First-principles data

Formula & System & Theory & Remark & Average ICOHP of intact back bonds to F and O before modification, for surface Hf that bonds to 1 added F [eV] & Mean ICOHP of the retained back-bonds between surface Hf bound to 1 newly introduced F and its F and O neighbours, following modification [eV] \\
\hline
a rearranged form of amorphous HfO2 with F, after replacing 1.7 O per nm² by 2 F each & 1.20 nm² cell & r2SCAN+rVV10 & a rebuilt layer, which a real surface needn't reach; from a provisional projection; one patch of a glass that a learned potential made & -4.60 & -4.14 \\